Computed values

| Formula | Symmetry | Case | Theory | Remark | Result |
|---|---|---|---|---|---|
| gallium selenide GaSe | - | isolated sheet | PBEsol+D3(BJ) | - | ionization potential (IP) 5.8 eV |
| WSeTe | - | isolated sheet, double layer, interlayer rotation 180°, Te at the Se top site | HSE06 | doubtful | ionization potential (IP) 5.7 eV |
| TiVGe2Si2 | P2 | superlattice with a 2 + 2 repeat | PBE | - | Ti–neighbour distance averaged over the 10 closest atoms 2.707 Å; V–neighbour distance averaged over the 10 closest atoms 2.689 Å |
| intermetallic MnNi3Zn4 | P4/mmm | - | r2SCAN | - | magnetization M 0.4 μ_B/atom |
| AlGaCO | R3m | superlattice with a 4 + 4 repeat | PBEsol | - | electronic DOS in a window of about ±0.4 eV centered on the Fermi energy 0.099 states/eV per atom |
| ordered Cd0.25Zn0.75Se0.25S0.25Te0.5 | P3m1 | superlattice with a 3 + 3 repeat | optB86b-vdW | - | atomic volume 26 Å³ per atom |
| ordered AlSe0.5S0.5 | - | isolated sheet, parallel bilayer, Se-on-S stacking | PBE+D3(BJ) | doubtful | CBM depth below vacuum 4.1 eV |
| Sc2V2AlGaAs2 | Pm | 1 + 1 superlattice | PBE | doubtful: it includes the strain energy of another functional's geometry | ΔHf -0.5 eV per atom |
| ordered In0.5Ga0.5As0.5P0.5 | Pmm2 | superlattice with a 1 + 1 repeat | PBEsol | - | atomic volume 24 Å³ per atom |
| indium sulfide InS | - | isolated sheet, bilayer, one layer rotated by 180°, S at the hollow site | HSE06 | - | ionization potential (IP) 6.5 eV |
| ordered In0.5Ga0.5O | - | isolated sheet, bilayer, 180° twist, O on top of O | optB88-vdW | doubtful | ionization potential (IP) 7.7 eV |
| ordered LaPtSi0.5Ge0.5 | Imm2 | superlattice with a 1 + 1 repeat | PBE | - | atomic volume 23 Å³ per atom |
| ordered Mg0.25Zn0.25Cd0.5O | P4/mmm | superlattice with a 1 + 1 repeat | SevenNet-0 (machine-learned potential) | - | atomic volume 12 Å³ per atom |
| BiSbSe3 | - | sheet, two layers, turned 180°, Se over Se | r2SCAN | doubtful | CBM depth below vacuum 5.0 eV |
| WSSe | - | sheet | PBE | doubtful | ionization potential (IP) 5.0 eV |
| ordered Nb3Al0.5Ga0.5 | P-4m2 | superlattice with a 2 + 2 repeat | PBEsol | - | ΔHf -0.2 eV per atom |
| ordered Sn0.75Si0.25 | P-4m2 | - | HSE06 | - | calculated bandgap energy 0.2 eV |
| indium telluride InTe | - | isolated sheet, double layer, interlayer rotation 180°, Te at the In top site | LDA | - | calculated lowest direct bandgap 1.098 eV |
| ordered K0.5Na0.5HO | Pm | - | RPBE | - | me* 0.56 m0 |
| intermetallic Ni2SnBi | P-6m2 | superlattice with a 3 + 3 repeat | PBEsol | - | atomic volume 18 Å³ per atom |
| MgCdZn2O4 | P4/mmm | 2 + 2 superlattice | LDA | - | atomic volume 10 Å³ per atom |
| TaSF2 | P4/mmm | - | r2SCAN+rVV10 | doubtful | electronic DOS in a window of about ±0.4 eV centered on the Fermi energy 0.441 states/eV per atom |
| zirconium molybdenum nitride ZrMoN2 | P-6m2 | - | PET-MAD-S 1.6 (machine-learned potential) | - | stiffness matrix element C44 142.3 GPa; maximum phonon frequency at Γ (simulation cell) 630.0 cm⁻¹ |
| OsAsP | P2/m | 1 + 1 superlattice | GW (G0W0 from PBE) | - | calculated bandgap energy 0.8 eV |